Computed values

Formula; Space group; System; Theory; Remark; Result
SrLaCoH6; No. 216; -; WC; -; "electronic density of states near the Fermi level (within about 0.4 eV) 0.375 states/eV per atom; max. atomic spin moment m_s 0.001 μ_B"
Hf2RuAl3; No. 166; neutral C in an interstitial position, 24-atom cell; TPSS; -; electronic density of states near the Fermi level (within about 0.4 eV) 0.665 states/eV per atom
Zr4InSiC2; No. 187; neutral In monovacancy, 32-atom cell; r2SCAN; -; electronic density of states near the Fermi level (within about 0.4 eV) 0.416 states/eV per atom
ScMnFe4; No. 216; Mo replacing Fe, 25% Mo; PBEsol+SOC; doubtful; "electronic density of states near the Fermi level (within about 0.4 eV) 0.880 states/eV per atom; total spin magnetic moment of the cell 7.222 μ_B; max. atomic spin moment m_s 3.309 μ_B; largest magnitude of the atomic orbital moment μ_L 0.045 μ_B"
MgRuIrSn; No. 216; neutral Ru antisite on the Mg site, 32-atom cell; PBEsol; doubtful: the average over energy may be far from the value at the Fermi level itself, and can even change the other way; electronic density of states near the Fermi level (within about 0.4 eV) 0.506 states/eV per atom
Pt3Cu5; No. 65; Zn replacing Cu (site 1 of 3), 1 in 20; EV93; -; electronic density of states near the Fermi level (within about 0.4 eV) 0.651 states/eV per atom
V7Rh; No. 229; -; r2SCAN+SOC; -; electronic density of states near the Fermi level (within about 0.4 eV) 1.201 states/eV per atom
LaRh3Ga2; No. 191; Ca replacing La, 1 in 6; HSE06; -; electronic density of states near the Fermi level (within about 0.4 eV) 0.382 states/eV per atom